Simulation summary

interstitial H in amorphous SnO2, 156-atom sample no. 1, Fermi level at the conduction band minimum, against ½H2 by DFT (r2SCAN) (remark: a learned potential made the glass; the activation energy is too high, to judge by measurements on In-Ga-Zn oxides) -> E$_{f}$ + E$_{m}$ (lowest formation energy, long-range migration barrier), q = +1 -0.63 eV
an O vacancy in amorphous Ga-Zn oxide (Ga:Zn = 5:1), 174-atom sample no. 5, Fermi level at the conduction band minimum, against ½O2 by HSE06 (relaxed in HSE06) (remark: a learned potential made the glass; not checked against measurements; the highest saddle's energy is only estimated; corrected for the glass's own relaxation) -> E$_{f}$ + E$_{m}$ (lowest formation energy, long-range migration barrier), q = +2 4.84 eV
interstitial hydrogen in amorphous indium gallium zinc oxide (In:Ga:Zn = 5:1:3), 168-atom supercell, sample 4, E$_{F}$ at the CBM, referenced to ½H$_{2}$ by DD-PBE0 (remark: a learned potential made the glass; the activation energy is too high, to judge by measurements) -> E$_{f}$ + E$_{m}$ (lowest formation energy, long-range migration barrier), q = +1 0.17 eV
interstitial H in amorphous In-Ga oxide (In:Ga = 1:1), 180-atom sample no. 4, Fermi level at the conduction band minimum, against ½H2 by HISS (remark: a learned potential made the glass; the activation energy is too high, to judge by measurements) -> E$_{f}$ + E$_{m}$ (lowest formation energy, long-range migration barrier), q = +1 0.62 eV
interstitial hydrogen in amorphous indium gallium zinc oxide (In:Ga:Zn = 3:1:1), 168-atom supercell, sample 5, E$_{F}$ at the CBM, referenced to ½H$_{2}$ by DFT (r2SCAN) (remark: a learned potential made the glass; the activation energy is too high, to judge by measurements) -> E$_{f}$ + E$_{m}$ (lowest formation energy, long-range migration barrier), q = +1 -0.08 eV
interstitial hydrogen in amorphous indium gallium oxide (In:Ga = 1:2), 180-atom supercell, sample 8, E$_{F}$ at the CBM, referenced to ½H$_{2}$ by HSE06 (relaxed in HSE06) (remark: a learned potential made the glass; the activation energy is too high, to judge by measurements) -> E$_{f}$ + E$_{m}$ (lowest formation energy, long-range migration barrier), q = +1 0.59 eV
interstitial H in amorphous In-Ga-Mg oxide (In:Ga:Mg = 1:1:1), 154-atom sample no. 5, Fermi level at the conduction band minimum, against ½H2 by hybrid DFT (HSE06) (remark: a learned potential made the glass; the activation energy is too high, to judge by measurements on In-Ga-Zn oxides) -> E$_{f}$ + E$_{m}$ (lowest formation energy, long-range migration barrier), q = +1 0.80 eV
interstitial H in amorphous In-Si-Zn oxide (In:Si:Zn = 3:1:2), 145-atom sample no. 1, Fermi level at the conduction band minimum, against ½H2 by DD-PBE0 (remark: a learned potential made the glass; the activation energy is too high, to judge by measurements on In-Ga-Zn oxides) -> E$_{f}$ + E$_{m}$ (lowest formation energy, long-range migration barrier), q = +1 0.63 eV